With r2SCAN+D3(BJ), we obtain for In8 S2 Se5 Te1 (P3m1, #156) a lattice constant a of 4.023 Å and a lattice constant c of 33.78 Å.
Calculations on Ba1 Ir2 O6 Sr1 (P3m1, #156) with DFT-r2SCAN yield a reflectance at 589 nm of 12.08 %, a refractive index at 589 nm of 2.064, an extinction coefficient at 589 nm of 0.052 and a refractive index at 193 nm of 1.979.
Calculations on C4 Mo1 Nb2 Ti1 (I-4m2, #119) with HISS yield a theoretical band gap of 0.00 eV.
Calculations on Ba1 O3 Pd1 (P6_3mc, #186) with DFT-PBEsol yield an elastic constant C33 of 199.3 GPa, an elastic constant C44 of 11.85 GPa, a Poisson's ratio (Hill average) of 0.321, a longitudinal speed of sound in a polycrystal of 4.040 km/s, a transverse speed of sound in a polycrystal of 2.073 km/s and an elastic Debye temperature of 281.5 K.
Calculations on Au2 Mg1 Sc1 (P6_3/mmc, #194) with DFT-HSE06 yield a density of states within about 0.4 eV of the Fermi level of 0.441 states/eV per atom.
Calculations on a (110) slab of Co1 Hf1 Mo1 Ti1 (F-43m, #216) (6.6 Å thick film) with DFT-r2SCAN yield a work function of 4.41 eV.
With PET-MAD-S 1.6 (machine-learned potential), we obtain for the (10-11) surface of Pt4Ag (R-3m) (7.2 Å film) a surface energy of 1.80 J/m².
Calculations on a neutral Pd-on-Zn antisite in NbPd5Zn (P4/mmm) (28-atom cell, from the pure elements) with PET-MAD-S 1.6 (machine-learned potential) yield a formation energy of 1.61 eV.
Calculations on a neutral Ti vacancy (site 1 of 3) in Ti2S3 (P-31c) (40-atom cell, Ti-rich) with DFT (LDA) (remark: doubtful: it includes the strain energy of another functional's geometry) yield a formation energy of 3.90 eV.
With MACE-MPA-0 (machine-learned potential), we obtain for an Au-for-Cu substitution (Au_Cu) in Cu4 In1 Mg1 (F-43m, #216) (1 out of 16) a substitution energy of -0.28 eV.
Calculations on an Al-for-Mn substitution (Al_Mn) in manganese ditelluride (P-3m1, #164) (1 out of 9) with MS-B86bl (remark: doubtful: it includes the strain energy of another functional's geometry) yield a substitution energy of 0.21 eV.
Calculations on Mo1 S1 Se3 W1 (Pmm2, #25) with r2SCAN+D3(BJ) yield a theoretical widest gap near the Fermi level of 0.994 eV and a theoretical gap between filled and empty levels of 0.994 eV.